Within r2SCAN+U, Ba4 Np1 O12 Zr3 in Im-3m, cubic is found to have an electrons per atom (filled shells, Zr 4d) of 1.8, a band centre from the valence band top (filled shells, Zr 4d) of -4.23 eV, an electrons per atom (filled shells, O 2p) of 5.0 and a band centre from the valence band top (filled shells, O 2p) of -3.28 eV.
Within r2SCAN+rVV10, Mn2 Rh1 S6 in C2/m, monoclinic is found to have an electrons per atom (filled shells, Mn 3d) of 5.3, a band centre from the Fermi level (filled shells, Mn 3d) of -3.43 eV, an electrons per atom (filled shells, Rh 4d) of 7.7, a band centre from the Fermi level (filled shells, Rh 4d) of -2.77 eV, an electrons per atom (filled shells, S 3p) of 4.5 and a band centre from the Fermi level (filled shells, S 3p) of -3.16 eV.
Fe1 Pt1 Zr4 in I422, tetragonal was studied in r²SCAN, where its electrons per atom (filled shells, Zr 4d) equals 3.1, its band centre from the Fermi level (filled shells, Zr 4d) equals -1.55 eV, its electrons per atom (filled shells, Fe 3d) equals 6.7, its band centre from the Fermi level (filled shells, Fe 3d) equals -2.66 eV, its electrons per atom (filled shells, Pt 5d) equals 8.8 and its band centre from the Fermi level (filled shells, Pt 5d) equals -4.42 eV.
Within r²SCAN, Y2BiPaO8 in P2/m is found to have an electrons per atom (filled shells, Y 4d) of 1.1, a band centre from the valence band top (filled shells, Y 4d) of -2.56 eV, an electrons per atom (filled shells, Bi 6s) of 1.2, a band centre from the valence band top (filled shells, Bi 6s) of -8.94 eV, an electrons per atom (filled shells, Bi 6p) of 1.1 and a band centre from the valence band top (filled shells, Bi 6p) of -4.07 eV.
Within r²SCAN, N3 Na4 Ta1 in Ibca, orthorhombic is found to have an electrons per atom (filled shells, Ta 5d) of 2.9, a band centre from the valence band top (filled shells, Ta 5d) of -2.42 eV, an electrons per atom (filled shells, N 2p) of 4.4 and a band centre from the valence band top (filled shells, N 2p) of -1.44 eV.
Within r²SCAN, Co3 Cr2 Zn1 in P4/mmm, tetragonal is found to have an electrons per atom (filled shells, Cr 3d) of 5.2, a band centre from the Fermi level (filled shells, Cr 3d) of -2.16 eV, an electrons per atom (filled shells, Co 3d) of 7.8, a band centre from the Fermi level (filled shells, Co 3d) of -2.18 eV, an electrons per atom (filled shells, Zn 3d) of 10 and a band centre from the Fermi level (filled shells, Zn 3d) of -7.20 eV.
PbFCl-type strontium fluoroiodide was studied in r2SCAN+rVV10, where its electrons per atom (filled shells, I 5p) equals 5.7, its band centre from the valence band top (filled shells, I 5p) equals -0.95 eV, its electrons per atom (filled shells, F 2p) equals 5.8 and its band centre from the valence band top (filled shells, F 2p) equals -4.28 eV.
Ag2 Cl6 Sn1 Zn1 in R3, rhombohedral was studied in r²SCAN, where its electrons per atom (filled shells, Ag 4d) equals 9.9, its band centre from the valence band top (filled shells, Ag 4d) equals -1.84 eV, its electrons per atom (filled shells, Zn 3d) equals 10, its band centre from the valence band top (filled shells, Zn 3d) equals -6.20 eV, its electrons per atom (filled shells, Sn 5s) equals 2.0 and its band centre from the valence band top (filled shells, Sn 5s) equals -4.71 eV.
Within r²SCAN, Au2 La1 Ni3 in P6/mmm, hexagonal is found to have an electrons per atom (filled shells, La 5d) of 2.3, a band centre from the Fermi level (filled shells, La 5d) of -3.17 eV, an electrons per atom (filled shells, La 4f) of 0.2, a band centre from the Fermi level (filled shells, La 4f) of -2.28 eV, an electrons per atom (filled shells, Ni 3d) of 8.9 and a band centre from the Fermi level (filled shells, Ni 3d) of -1.30 eV.
Ge3 S1 Se2 Y6 in C2/m, monoclinic was studied in r²SCAN, where its electrons per atom (filled shells, Y 4d) equals 1.9, its electrons per atom (filled shells, Ge 4s) equals 1.4, its band centre from the Fermi level (filled shells, Ge 4s) equals -7.83 eV, its electrons per atom (filled shells, Ge 4p) equals 3.3, its band centre from the Fermi level (filled shells, Ge 4p) equals -1.38 eV and its electrons per atom (filled shells, Se 4p) equals 4.7.
barium pyroborate in P-1, triclinic was studied in r²SCAN, where its electrons per atom (filled shells, Ba 5p) equals 5.9, its band centre from the valence band top (filled shells, Ba 5p) equals -10.46 eV, its electrons per atom (filled shells, B 2p) equals 1.1, its band centre from the valence band top (filled shells, B 2p) equals -4.08 eV, its electrons per atom (filled shells, O 2p) equals 5.1 and its band centre from the valence band top (filled shells, O 2p) equals -2.28 eV.
Within r2SCAN+U, Cl6 In3 Pu1 in P21/c, monoclinic is found to have an electrons per atom (filled shells, Cl 3p) of 5.4 and a band centre from the valence band top (filled shells, Cl 3p) of -2.91 eV.
Cr1 Cu1 Rh6 in P4/mmm, tetragonal was studied in r²SCAN, where its electrons per atom (filled shells, Cr 3d) equals 4.9, its band centre from the Fermi level (filled shells, Cr 3d) equals -2.41 eV, its electrons per atom (filled shells, Rh 4d) equals 8.2, its band centre from the Fermi level (filled shells, Rh 4d) equals -2.94 eV, its electrons per atom (filled shells, Cu 3d) equals 9.7 and its band centre from the Fermi level (filled shells, Cu 3d) equals -2.74 eV.
Within r²SCAN, Bi1 Ni2 Te1 in P-6m2, hexagonal is found to have an electrons per atom (filled shells, Te 5s) of 1.8, a band centre from the Fermi level (filled shells, Te 5s) of -12.32 eV, an electrons per atom (filled shells, Te 5p) of 4.3 and a band centre from the Fermi level (filled shells, Te 5p) of -4.39 eV.
Within r2SCAN+rVV10, Cl3 Li1 in P21/m, monoclinic is found to have an electrons per atom (filled shells, Cl 3p) of 5.2 and a band centre from the valence band top (filled shells, Cl 3p) of -2.04 eV.
Within r²SCAN, ordered Sr0.5Ca0.5GaAl in P-3m1, trigonal is found to have an electrons per atom (filled shells, Ga 4s) of 1.1, a band centre from the Fermi level (filled shells, Ga 4s) of -6.62 eV, an electrons per atom (filled shells, Ga 4p) of 2.8, a band centre from the Fermi level (filled shells, Ga 4p) of -2.08 eV, an electrons per atom (filled shells, Al 3p) of 2.5 and a band centre from the Fermi level (filled shells, Al 3p) of -2.36 eV.
Ga1 Ir2 Nb2 Sb1 in I-42d, tetragonal was studied in r²SCAN, where its electrons per atom (filled shells, Nb 4d) equals 4.1, its band centre from the valence band top (filled shells, Nb 4d) equals -2.37 eV, its electrons per atom (filled shells, Ir 5d) equals 7.9, its band centre from the valence band top (filled shells, Ir 5d) equals -3.23 eV, its electrons per atom (filled shells, Ga 4s) equals 1.2 and its band centre from the valence band top (filled shells, Ga 4s) equals -6.57 eV.
Au2 Pt1 Sn4 in C2/m, monoclinic was studied in r²SCAN, where its electrons per atom (filled shells, Pt 5d) equals 9.0, its band centre from the Fermi level (filled shells, Pt 5d) equals -3.85 eV, its electrons per atom (filled shells, Au 5d) equals 9.6, its band centre from the Fermi level (filled shells, Au 5d) equals -5.15 eV, its electrons per atom (filled shells, Sn 5s) equals 1.6 and its band centre from the Fermi level (filled shells, Sn 5s) equals -7.20 eV.
Within r²SCAN, Ag5 Au2 Zn1 in Pbam, orthorhombic is found to have an electrons per atom (filled shells, Ag 4d) of 9.9, a band centre from the Fermi level (filled shells, Ag 4d) of -4.84 eV, an electrons per atom (filled shells, Au 5d) of 9.8, a band centre from the Fermi level (filled shells, Au 5d) of -4.56 eV, an electrons per atom (filled shells, Zn 3d) of 10 and a band centre from the Fermi level (filled shells, Zn 3d) of -7.72 eV.
Zr3Rh2PdZnAl2 in Amm2 was studied in r²SCAN, where its electrons per atom (filled shells, Zr 4d) equals 3.0, its band centre from the Fermi level (filled shells, Zr 4d) equals -2.35 eV, its electrons per atom (filled shells, Rh 4d) equals 8.3, its band centre from the Fermi level (filled shells, Rh 4d) equals -3.01 eV, its electrons per atom (filled shells, Pd 4d) equals 9.3 and its band centre from the Fermi level (filled shells, Pd 4d) equals -3.98 eV.
Within r2SCAN+U, Ba1 F8 Np2 in C2/m, monoclinic is found to have an electrons per atom (filled shells, F 2p) of 5.5 and a band centre from the valence band top (filled shells, F 2p) of -5.74 eV.
Fe2 Pt5 Rh1 in Pbam, orthorhombic was studied in r²SCAN, where its electrons per atom (filled shells, Fe 3d) equals 6.4, its band centre from the Fermi level (filled shells, Fe 3d) equals -4.11 eV, its electrons per atom (filled shells, Rh 4d) equals 8.3, its band centre from the Fermi level (filled shells, Rh 4d) equals -2.74 eV, its electrons per atom (filled shells, Pt 5d) equals 9.0 and its band centre from the Fermi level (filled shells, Pt 5d) equals -3.74 eV.
Within r²SCAN, LaPdF6 in Fm-3m is found to have an electrons per atom (filled shells, La 5d) of 0.9, a band centre from the valence band top (filled shells, La 5d) of -4.37 eV, an electrons per atom (filled shells, La 4f) of 0.2, a band centre from the valence band top (filled shells, La 4f) of -3.74 eV, an electrons per atom (filled shells, Pd 4d) of 7.8 and a band centre from the valence band top (filled shells, Pd 4d) of -3.29 eV.
Au2 Ge1 La2 Pd4 in I4/mmm, tetragonal was studied in r²SCAN, where its electrons per atom (filled shells, Au 5d) equals 9.6, its band centre from the Fermi level (filled shells, Au 5d) equals -5.28 eV, its electrons per atom (filled shells, Ge 4s) equals 1.4, its band centre from the Fermi level (filled shells, Ge 4s) equals -9.73 eV, its electrons per atom (filled shells, Ge 4p) equals 3.0 and its band centre from the Fermi level (filled shells, Ge 4p) equals -3.69 eV.